orthorhombic BaCaMgAsP [Cmc21], terbium dopant on a calcium site | DFT-HSE06 (remark: further charges may be stable; 4f levels left out) | trap level Et − Ev (+/0): 1.29 eV | trap depth Ec − Et (+/0): 0.02 eV
rock-salt CaS, lithium dopant on a calcium site | r²SCAN with HSE06 band edges (remark: further charges may be stable) | trap level Et − Ev (0/-): 0.47 eV | trap depth Ec − Et (0/-): 2.95 eV
monoclinic PtTiS4 [C2/m] | r²SCAN+rVV10 | E_exf per unit area: 20.2 meV Å⁻² | energy of exfoliation: 69 meV/atom | exfoliation energy E_exf referenced to a more stable stacking sequence: 20.7 meV Å⁻²
orthorhombic Ag2GeO3 [Cmc21], (110)-oriented surface, terminated by Ag over O, from the bulk band edges | DFT-HSE06 | conduction band minimum below the vacuum level: 5.8 eV
rhombohedral Pb2ZrTiO6 [R3m], oxygen monovacancy, site 9b at 0.17 0.83 0.29 | r²SCAN with HSE06 band edges (remark: further charges may be stable) | zero-phonon line (ZPL) for hole capture at q = 0: 2.68 eV | dFC (hole capture, initial charge state 0): 0.69 eV | mean phonon energy ħω for hole capture at q = 0: 45 meV | crossing-point barrier for nonradiative multiphonon hole capture by the center in charge state 0: 1.44 eV | luminescence band maximum for radiative capture of a hole by the defect with charge 0: 2.00 eV | full width at half maximum of the emission band at 300 K for hole capture at charge 0: 0.50 eV
wurtzite GaN [P63mc], fluorine at an interstitial site, in the growth that favours it most | r²SCAN with HSE06 band edges | energy of formation for net charge +1 with the electron chemical potential at the VBM: 4.48 eV | energy of formation for net charge -1 with the electron chemical potential at the VBM: 5.63 eV
Zn0.875Ni0.125O [P63mc], random-alloy phase | DFT-r2SCAN | ΔEf: -1.5 eV atom⁻¹
delafossite AgScO2 [R-3m], interstitial H | r²SCAN with HSE06 band edges | zero-phonon line (ZPL) for hole capture at q = -1: 2.32 eV | dFC (hole capture, initial charge state -1): 0.40 eV | mean phonon energy ħω for hole capture at q = -1: 60 meV | S (Huang–Rhys, lower bound) for h⁺ capture at q = -1: 6.7 | crossing-point barrier for nonradiative multiphonon hole capture by the center in charge state -1: 2.28 eV | luminescence band maximum for radiative capture of a hole by the defect with charge -1: 1.91 eV
FeIn(BO3)2 [R-3], (01-12) surface, ending in half a plane of O over half a plane of B2O2, half a plane of O and FeIn, from the bulk band edges | r²SCAN+U | ionisation energy: 7.9 eV
rhombohedral ZnInAsTe [R3m], oxygen dopant on an arsenic site, in the growth that favours it most | r²SCAN+rVV10 with HSE06 band edges | energy of formation for net charge +1 with the electron chemical potential at the VBM: 1.10 eV | energy of formation for net charge 0 with the electron chemical potential at the VBM: 1.97 eV | energy of formation for net charge -1 with the electron chemical potential at the VBM: 2.93 eV | energy of formation for net charge -2 with the electron chemical potential at the VBM: 4.83 eV
cubic HfV2O7 [Pa-3], native hafnium interstitial | r²SCAN with HSE06 band edges (remark: further charges may be stable) | full width at half maximum of the emission band at 300 K for hole capture at charge +3: 0.65 eV
2H-NbSe2 | r²SCAN+rVV10 | ΔEf: -1.0 eV atom⁻¹
TaVO5 [P21/c], W on Ta's site, site 4e at 0.06 0.25 0.36 | DD-RSH-CAM (remark: further charges may be stable) | trap level Et − Ev (+/-): 3.77 eV | trap depth Ec − Et (+/-): 1.36 eV
zircon-type ScVO4, vanadium on the scandium site, in the growth that favours it most | r²SCAN with HSE06 band edges (remark: further charges may be stable) | energy of formation for net charge +2 with the electron chemical potential at the VBM: -2.85 eV | energy of formation for net charge +1 with the electron chemical potential at the VBM: -1.31 eV | energy of formation for net charge 0 with the electron chemical potential at the VBM: 0.94 eV
tetragonal LaIr2GaSi [P4/nmm], (001)-oriented surface, terminated by a half layer of La over Si and, on the other side, terminated by a half layer of La over Ir | DFT-r2SCAN | mean surface energy γ: 1.73 J/m2 | tensile surface stress averaged over both faces and all in-plane directions: 1.8 N/m
trigonal Ba2P [P-3m1] | r²SCAN+rVV10 | ΔEf: -1.0 eV atom⁻¹